First-principles data

| Compound | Symmetry | System | Functional | Remark | Most positive stable charge [e] |
|---|---|---|---|---|---|
| Aurivillius-phase SBT | Cmc2_1, orthorhombic | Mn at the Sr position | r2SCAN with HSE06 band edges | the carriers may be the host's own; a charge may not be stable; a further charge may be stable; this method missed its lab check | 4 |
| monoclinic As2Se3 | P21/c | C on Se's site, on the 4e site with 2 As neighbours at a mean 2.41 Å | r2SCAN+rVV10 with HSE06 band edges | a lower state may be missing; a charge may not be stable; a further charge may be stable | 2 |